With DFT-PBEsol, we obtain for C₂GeInTi₄ [#187] an average DOS within approximately ±0.2 eV of the Fermi level of 0.397 states/eV per atom, a GH of 111.0 GPa, a Young's modulus E in the Hill approximation of 267.9 GPa, an elastic modulus C11 of 307.0 GPa, an elastic modulus C12 of 81.45 GPa and an elastic modulus C13 of 76.51 GPa. Calculations on a (100) thin film of V-Rh compound VRh₂ (roughly 10 angstroms thick) with OFR2 yield an average DOS within approximately ±0.2 eV of the Fermi level of 1.028 states/eV per atom. With DFT (r2SCAN), we obtain for HfNbMn2 [P4/mmm] an average DOS within approximately ±0.2 eV of the Fermi level of 0.607 states/eV per atom, a ⟨vF⟩ of 4.531 10⁵ m/s, a spin polarization P close to the Fermi level of -51.31 % and a maximum local spin moment of 0.569 Bohr magnetons. With DFT (r2SCAN), we obtain for the (11-20) surface of Sc2N [R-3m] (6.4 Å film) an average DOS within approximately ±0.2 eV of the Fermi level of 1.074 states/eV per atom. Calculations on the (110) surface of Ca3Mg2Ag [P4/mmm] (7.9 Å film) with DFT (r2SCAN) yield an average DOS within approximately ±0.2 eV of the Fermi level of 0.809 states/eV per atom. Calculations on MgSc4PtCu2 [R-3m] with hybrid DFT (HSE06) yield an average DOS within approximately ±0.2 eV of the Fermi level of 0.545 states/eV per atom. Calculations on the (311) facet of Pd-In compound Pd₃In [#221] (d_slab = 3.6 Å) with HISS yield an average DOS within approximately ±0.2 eV of the Fermi level of 0.346 states/eV per atom. Calculations on an ultrathin sheet of niobium tungsten molybdenum sulfide (Nb₂WMo₂S₁₀) [#8] (2-layer stack) with HSE06+D3(BJ) yield an average DOS within approximately ±0.2 eV of the Fermi level of 0.233 states/eV per atom.